| formula | space group | system | functional | remark | smallest-magnitude principal value of the ¹⁷O hyperfine tensor [MHz] | ¹⁷O HFC principal value Aii (second largest in magnitude) [MHz] | ¹⁷O HFC principal value Aii (greatest in magnitude) [MHz] | core-polarization contribution to the ¹⁷O isotropic hyperfine coupling constant [MHz] |
|---|---|---|---|---|---|---|---|---|
| monoclinic HfO2 | P21/c | Sr on Hf's site next to Ta on Hf's site, charge -2, spin 1/2, about C1 symmetry, nucleus: O with 1 Hf at 1.98 Å, 1 Ta at 2.00 Å and 1 Sr at 2.43 Å, 2.0 Å from the atom with the most spin | HSE | - | -2.00 | 8.73 | 10.0 | 0.79 |
| sapphire (Al2O3) | - | C_O-Si_Al associate, charge +1, spin 1, about C1 symmetry, nucleus: O with 4 Al at 1.86 to 1.99 Å, 2.68 Å from the atom with the most spin | HSE | - | -8.66 | -8.71 | -19.1 | 2.45 |
| HfZrO4 | Pc | point defect Ta_Hf, polar orthorhombic phase, Hf and Zr in alternate (001) planes, charge -2, spin 1/2, about C1 symmetry, nucleus: O with 1 Ta at 2.14 Å, 2 Zr at 2.19 to 2.23 Å and 1 Hf at 2.24 Å, 2.14 Å from the atom with the most spin | HSE | this charge is never the stable one | 3.66 | 4.77 | -4.98 | 1.02 |
| monoclinic ZrO2 | P21/c | N on O's site next to Sc on Zr's site, charge -1, spin 1/2, on the O site with 4 Zr at a mean 2.21 Å, about C1 symmetry, nucleus: O with 4 Zr at 2.14 to 2.32 Å, 2.63 Å from the atom with the most spin | HSE | this charge is never the stable one | -5.95 | -6.01 | -18.7 | 3.22 |